DFT results

zinc-blende InP (F-43m), N on P's site next to S on P's site, charge +1, Cs symmetry by HSE06 at r²SCAN's lattice → N–In separation averaged over 4 neighbours of the defect's nitrogen atom (64-site supercell, single-k-point sampling) 2.255 angstrom